Simulation summary

compound; space group; system; method; remark; result
a-Si3N4 slab terminated by NH2 (4.3 nm⁻²) and NH (4.3 nm⁻²); -; "H2O adsorbed on a full inhibitor layer of benzenethiol (bound by PhSH + NH2* → C6H5S* + NH3; 3.4 per nm²), lateral cell area 1.16 nm², under 10 Pa of gas"; transition-state theory on rev-vdW-DF2//r2SCAN+rVV10; "r2SCAN+rVV10 missed its lab check on layers' densities and losses; one patch of a glass that a learned potential made; the slab has a lower form"; log10 of the equilibrium site occupancy (fraction of sites) by the intact molecule at 250 °C, neglecting reactions -9.5
first transition state in the aqueous cleavage of the Si-O bond of Si(OSiH3)2F-OSiH3 (a cluster model of SiO2) by water (helped by NH4⁺); -; "3 further explicit waters, etchant at 1 mol/L, associative path; at this point: Si-O forms"; B3LYP-D4/C-PCM; -; "distance between the central Si and the leaving O 1.637 Å; absolute value of the imaginary frequency 113 1/cm; Si···O distance for the bond being formed 2.281 Å; attack angle relative to the bond to the leaving group 83 deg"
glassy InGaZnO4; -; "In atom (bonded to 6 O; 2.93 Å from the defect) at interstitial H (charge +1; as a hydroxyl; nearest metals Ga at 2.3 Å, Zn at 2.6 Å, In at 2.8 Å, In at 2.9 Å and In at 3.0 Å)"; r²SCAN; "not checked against measurements; a learned potential made the glass; includes a lasting rearrangement of the glass; without the cell's charged background, about 0.2 eV higher per unit of positive charge; with the core hole its sign may differ"; "In 1s XPS binding energy shift (initial-state approximation) referenced to the mean of all In sites in the defect-free film -0.08 eV; change in the atom's initial-state In 1s binding energy on introducing the defect -0.04 eV"
bare rutile SnO2(110); -; ordered monolayer of the thiol C18H38S (R-SH → RS* + H*, R = octadecyl, H* on a surface anion), surface density 4.66 molecules per nm², 2 in each cell; BEEF-vdW on rev-vdW-DF2 geometries; "this kind of calculation missed its lab check; sensitive to the slab's thickness; such changes were mostly too negative; the slab's gap closes, so charge may pass between its sides"; work function change upon coating (vacuum level shift, no band bending) -2.30 eV
Mg1 Ru1 Sn4; I4/mcm, no. 140; structure optimized with r2SCAN; LAK; -; vF (Fermi-surface average) 6.12 ×10⁵ m/s
EtI adsorbed on Ru(0001), with a quarter layer of O in hcp hollows (2×2); -; coverage 0.99 × 10¹⁴ cm⁻², molecular state; vdW-DF2; -; length of the shortest adsorbate-to-surface I-Ru bond 2.92 Å
a single Cu adatom at a close-packed step, with W in every second site of its edge, of Cu(100); -; -; GGA-PBEsol; the added element's arrangement is assumed; step-foot site energy referenced to the terrace -0.524 eV
freestanding (111)-oriented nonpolar Pbcn HfO2 thin film with a thickness of 8 cation layers; -; bare slab, Miller indices for a 4.9 × 5.7 × 5.2 Å cell; LDA on r2SCAN+rVV10 geometries; not checked against measurements; "specific surface energy (mean of both faces) 1.6 J/m2; relative energy ΔE referenced to monoclinic P21/c bulk 480.4 meV per cation; total energy of the corresponding bulk phase relative to the bulk m-phase (P21/c) 184.9 meV per cation; unsigned vacuum potential jump ΔV_vac between opposite faces 0.00 eV"
trimethylsilyldimethylamine adsorbed on unpassivated palladium (111); -; coverage 0.95 × 10¹⁴ cm⁻², molecular state; rev-vdW-DF2; -; length of the shortest adsorbate-to-surface N-Pd bond 2.32 Å
added Ga atom in a-AlN; -; EF − E_VBM = Eg/2; r²SCAN; "not checked against measurements; a learned potential made the glass"; thermodynamically stable charge state 1 e
cubic GaP; -; Ge-for-P substitution, q = -1, defect density 1×10²⁰ cm⁻³, without phonon-carrier scattering; HSE06 (partly with r2SCAN force constants) + T-matrix and Boltzmann transport; "the same calculation in r2SCAN missed its lab check on dopants that give free carriers; the defect's scattering is probably a little low"; κL (300 K, defect IFC perturbation only) 95.5 W/(m K)
SiH2CH3* dissociation to SiHCH3* + H* on the NiSi(111) surface exposing both Ni and Si; -; -; optB88-vdW//rev-vdW-DF2; not checked against measurements; ΔE_rxn (species adsorbed separately) -0.41 eV
T2-V5SiB2; -; structure optimized with r2SCAN; PBEsol + Boltzmann transport with a constant mean free path; the same calculation in r2SCAN missed its lab check; "apparent charge-carrier density from the modulus of the mean Hall constant at 295 K 1.54 ×10²² cm⁻³; Hall mobility per nm of mean free path at 295 K 2.40 cm2/V·s"
reaction Co(Me-amd)2(g) + Al(C2H5)3(g) → CoAl(s) + 2 CH3CN(g) + 4 C2H4(g) + 2 HCN(g) + 9/2 H2(g); -; Me-amd: N,N'-dimethylacetamidinate; rev-vdW-DF2; this method missed its lab check, putting depositions too far uphill; "reaction energy without zero-point or thermal corrections 6.39 eV; Gibbs free energy of reaction at 200 °C and 1 bar partial pressure of each gas -1.72 eV; Gibbs free energy of reaction at 300 °C and 1 bar partial pressure of each gas -3.11 eV; Gibbs free energy of reaction at 400 °C and 1 bar partial pressure of each gas -4.51 eV"
tetragonal (P42/nmc) ZrO2 with Ge on 3.12% of the cation sites and uncompensated vacancies on 3.12% of the O sites; -; stress-free, one quasi-random Zr31GeO62 cell; r2SCAN+rVV10; not checked against measurements; "Hill-averaged bulk modulus 183 GPa; isotropic aggregate shear modulus, (GV + GR)/2 56 GPa"
gas-phase fragmentation of the rearranged WOS2⁺ cation to WS2⁺ and atomic oxygen; -; -; ωB97M-V//ωB97X-D3(BJ); not checked against measurements; ΔE_diss(0 K) 5.34 eV